First-principles data

At the r2SCAN level, Mg2Sc6O [#164] shows a bulk modulus of 64 GPa.
At the r2SCAN level, TiNF [#59] (temperature: 300, carriers: electrons, doping: 19) shows a ratio of the best axis's peak power factor with electrons at 300 K by AMSET to the worst axis's at that doping of 1000, a peak figure of merit with electrons at 300 K for an assumed lattice of 0.44, an electrons' deformation potential of 2.5 eV and an electronic permittivity, as AMSET was given it of 7.7.
According to r2SCAN, Ni5Si [P4/mmm] (remark: the magnetic order is undecided) has a largest atomic moment of 0.91 μB, a magnetisation of 0.38 T, a size of the spin polarisation at Fermi level of 76 % and a lead of parallel spins over the best other order of 3 meV per magnetic atom.
According to r²SCAN, against HSE06's band edges, a Pd_{Sc} center in Ti2Sc2O7 [#12] has a defect's donor level, below the conduction-band bottom of 3.19 eV, a defect's acceptor level, above the valence-band top of 2.70 eV and a defect's deepest level, from the nearer band edge of 2.70 eV.
At the r2SCAN level, Sc5Se5S2 [#12] shows a shear modulus of 42 GPa and a Young's modulus of 106 GPa.
According to r2SCAN, Ni40Si16C [C2/m] (no spin) has a volume of 11 Å³ per atom.
At the r²SCAN+rVV10 level, ordered PbTe0.5S0.5 [#166] shows a binding energy of a hydrogen-like donor of 0.0 meV, an orbital radius of a hydrogen-like donor of 897.9 Å and a static permittivity that screens a point charge of 298.6.
According to the study of doping limits (r²SCAN, against HSE06's band edges), GaInAg2S4 [#82] has a n-type doping limit below the conduction-band bottom of 0.18 eV.
At the r2SCAN level, Au15Ag20Ti [#25] shows a formation energy of -0.1 eV per atom.
According to r²SCAN+rVV10, against HSE06's band edges, a Cu_{In} center in InP has a defect's acceptor level, above the valence-band top of 0.16 eV, a defect's deepest level, from the nearer band edge of 0.58 eV, a peak of the defect's emission of 0.76 eV and a defect's classical barrier to capture of 1.76 eV.
At the r2SCAN level, Pr2Tb3Si4 [Pnma] shows a formation energy of -0.8 eV per atom.
According to r2SCAN, La2CaTe4 [#122] has a magnetic moment of 0.0 μB per atom.
According to r2SCAN, a (121)-oriented surface of TaHf5Ge4 [#83] has a work function of 3.9 eV.
According to the study of a defect (r²SCAN, against HSE06's band edges), a Zn_{i} center in hexagonal Al2SrO4 [#173] has a defect's formation energy in mid-gap, under the growth that favours it of 0.03 eV and an interstitial's formation energy in mid-gap, from its element of 0.03 eV.
At the r²SCAN0 level, YPr7Cs24O24 [#8] (remark: 4f levels left out) shows a calculated band gap of 4.2 eV.
According to r²SCAN+rVV10, the (11-1) surface of FeSn15Te16 [Fmm2] has a surface energy of 0.4 J/m².
According to r2SCAN, a (211)-oriented surface of PrB12 [#225] has a surface energy of 2.8 J/m².
According to r²SCAN+rVV10, a (012)-oriented surface of Zn11La3 [#71] has a surface energy of 1.3 J/m².
Measurements on MgSe (cubic) find a density of 4.2 g/cm³. Measurements on MgSe (phase not stated) find a cohesive energy of 662 kJ/mol (heats of formation). At the r2SCAN level, B4 MgSe shows a density of 3.27 g/cm³, an energy above competing phases of -730 meV/atom and a cohesive energy of 3.60 eV/atom.
At the r2SCAN level, a (102)-oriented surface of Zn8HfSi7Sb16 [#82] (remark: may be polar) shows a surface energy of 0.7 J/m².
According to the study of a defect (r²SCAN+rVV10, against HSE06's band edges, with one trapped carrier's self-interaction removed), a Si_{Te} center in ordered ZnTe0.5Se0.5 [#160] has a defect's formation energy in mid-gap, under the growth that favours it of 1.98 eV and a defect's formation energy in mid-gap on its cheapest site, under the growth that favours it of 1.98 eV.
According to r2SCAN, Ni5Mn2Ge [#55] has a volume of 12 Å³ per atom.
At the r²SCANh level, TcCd11As24 [C222] shows a largest atomic moment of 2.20 μB and a magnetisation of 0.04 T.
According to r2SCAN, Pd5B [#14] has a volume of 14 Å³ per atom.
According to r²SCAN+D4, the (0001) surface of ScBr [R-3m] has a work function of 4.3 eV.
At the rev-vdW-DF2 level, ScBiSe3 [#160] shows a volume of 26 Å³ per atom.
According to HSE06+D3, AlGaCdTe4 [#82] has a magnetic moment of 0.0 μB per atom.
At the r2SCAN level, a neutral O vacancy in Ag2InAlO4 [P-3m1] (O-rich) shows a formation energy of 3.4 eV.
According to r²SCAN+rVV10, Ag2MgSr [#194] has a bulk modulus of 37 GPa.
According to r2SCAN, the (10-14) surface of Au2Cd3 [R-3m] has a surface energy of 0.6 J/m².
At the r²SCAN+rVV10 level, Li3ScBr6 [C2] shows a volume of 24 Å³ per atom.
According to r²SCAN+U, CoAc3O6 [#36] has a bulk modulus of 104 GPa.